Simulation summary

compound & symmetry & case & method & remark & result \\
\hline
orthorhombic Ti$_{2}$CrN$_{3}$ & Immm & - & HSEsol & - & largest local magnetic moment (spin contribution) 2.228 Bohr magnetons \\
Sn2GeSeTe2 & P3m1 & (11-20) surface, 6.5 Å film & PBEsol & doubtful: it includes the strain energy of another functional's geometry & surface energy per unit area 0.42 J m⁻² \\